Computed values

PBEsol+D3(BJ) run on Be2SeS (P-4m2) (remark: doubtful: it includes the strain energy of another functional's geometry) finished: E_mix (ref. BeSe and BeS, both F-43m) = 12.15 meV per atom